First-principles data

Q: What does r²SCAN+rVV10 give for Fm-3m Ag(111) on P63/mmc Ti2AlN(0001)?
A: The separation work is 3.69 J m⁻², the shortest interatomic distance across the interface is 2.86 angstrom and the work function difference (Ag minus Ti2AlN) is -0.473 eV.

Q: What does r²SCAN+rVV10 give for a film of monoclinic Pt5Se4(001) on tetragonal Hf2Ge(211)?
A: The separation work is 2.49 J m⁻², the shortest interatomic distance across the interface is 2.39 angstrom and the work function difference (Pt5Se4 minus Hf2Ge) is 1.22 eV.